{"compound": "Sc2AlGaN4", "space_group": "P4/mmm", "system": "3 + 3 superlattice", "method": "GGA-PBE", "density [g/cm³]": 4.790, "mean distance to the nearest neighbour [Å]": 2.163, "lattice constant a [Å]": 3.091, "lattice constant c [Å]": 26.41, "mean distance from Ga to its 6 nearest neighbours [Å]": 2.210, "mean distance from Al to its 6 nearest neighbours [Å]": 2.172}